| formula | space group | system | functional | result |
|---|---|---|---|---|
| HgZn3Te4 | Cm | (010) surface, 4.4 Å film | BEEF-vdW | ionization potential (IP) 5.52 eV |
| Ni2SrSi2 | I4/mmm, No. 139 | - | rMS-RPBEl | electronic density of states near the Fermi level (within about 0.2 eV) 0.571 states/eV per atom |